DFT results

DFT (r2SCAN) predicts that the (010) surface of TaNbAsP (Imm2) (3.4 Å film) (remark: doubtful: it includes the strain energy of another functional's geometry) has a surface energy of 1.89 J/m².

DFT (PBEsol) gives the (110) surface of Zr2CN (P4/mmm) (11.6 Å film) (remark: doubtful: it includes the strain energy of another functional's geometry) a surface energy of 1.68 J/m².